First-principles data

Compound	System	Functional	r(N···H) of the scissile bond in the transition structure [angstrom]	Magnitude of the imaginary frequency at the transition state in the rigid-slab approximation [cm⁻¹]	net adsorbate charge at the transition state from Bader analysis [e]	Zero-point energy correction to the forward activation energy [eV]
*CHCHNH2 → *CHCHNH + *H on NiAl(100) (Al-terminated)	-	rev-vdW-DF2	1.24	965	-1.54	-0.17
the reaction NH2* → NH* + H* on Ru(10-15) precovered with 8.9 NH per nm²	1.35 nm² cell	rev-vdW-DF2	1.46	1489	-0.54	-0.28